Computed values

r²SCAN gives Au1 Bi2 Pd1 [P-3m1] a 4d-projected local density of states at the Fermi level per eV per palladium atom of 0.19, a 5d-projected local density of states at the Fermi level per eV per gold atom of 0.11, a 6s-projected local density of states at the Fermi level per eV per bismuth atom of 0.033 and a 6p-projected local density of states at the Fermi level per eV per bismuth atom of 0.52.